Simulation summary

formula & space group & system & functional & work function φ [eV] \\
\hline
tetragonal ordered Ta$_{2}$Ge$_{0.5}$Si$_{0.5}$(101) & No. 124 & d$_{slab}$ = 7.9 Å & r2SCAN+SOC & 4.06 \\
orthorhombic WMo$_{2}$Si$_{6}$(001) & No. 69 & d$_{slab}$ = 13.6 Å & SG4 & 4.12 \\